Calculated properties

* NiAgCu2Al2 in P4mm, Li substituting for Ni, 1 in 4: PBE a-axis length 3.048 Å, lattice parameter c 8.788 Å, avg. dopant–NN distance (10 neighbors) 2.571 Å, relative change in volume per atom 0.690 %
* B₃AlN₄ in P3m1, #156: PBEsol a-axis length 2.689 Å, lattice parameter c 8.932 Å, volumetric mass density 3.426 g cm⁻³, avg. NN distance r_NN 1.584 Å, shortest interatomic distance 1.523 Å
* HfMoSi in Pnma: PBEsol a-axis length 6.904 Å, lattice parameter b 3.458 Å, lattice parameter c 8.137 Å, volumetric mass density 10.34 g cm⁻³, avg. NN distance r_NN 2.566 Å, shortest interatomic distance 2.494 Å
* Pb2ZrTiO6 in P4mm, Lu substituting for Zr, 1 in 4: PBE a-axis length 5.634 Å, lattice parameter c 4.608 Å, avg. dopant–NN distance (5 neighbors) 2.176 Å, relative change in volume per atom 2.532 %
* CaH₂O₂ in P3̄m1, #164: r²SCAN+D3(BJ) a-axis length 3.572 Å, lattice parameter c 4.747 Å, volumetric mass density 2.346 g cm⁻³, avg. NN distance r_NN 1.245 Å, mean interlayer d-spacing 4.747 Å; vs lab value: a = 3.593 Å (portlandite, cadmium iodide type), density 2.24 g/cm³ (293 K)
* Sc2InAlO6 in R3, Er substituting for Sc (site 2 of 2), 1 in 8: PBEsol a-axis length 5.250 Å, lattice parameter c 14.02 Å, avg. dopant–NN distance (6 neighbors) 2.237 Å, relative change in volume per atom 1.142 %
* Mg₆SeTe₅ in P3m1, #156, Bi_Te (site 2 of 5), doped with 20% bismuth: PBE a-axis length 4.493 Å, lattice parameter c 23.00 Å, avg. dopant–NN distance (4 neighbors) 2.966 Å, relative change in volume per atom 1.141 %
* BiSbSeTe₂ in C2/m, #12: PBE+D3(BJ) a-axis length 19.84 Å, lattice parameter b 4.241 Å, lattice parameter c 7.356 Å, volumetric mass density 7.190 g cm⁻³, avg. NN distance r_NN 2.996 Å, β (conventional cell) 97.07 deg